The etch step (*O)2Si(OH)2 + HCl(g) + H2O(g) → (*O)2SiCl(OH) + H2O(g) + H2O(g) (HCl replacing OH, with H2O as the proton's relay) on hydroxylated α-quartz SiO2(0001) surface with a geminal silanol density of 9.7 OH/nm² (surface unit cell of 1.44 nm²) was studied in r2SCAN+rVV10 (remark: a proton is already shared or passed in the adsorbed state), where its ZPVE correction to the pre-reaction co-adsorption energy of both molecules equals 0.22 eV.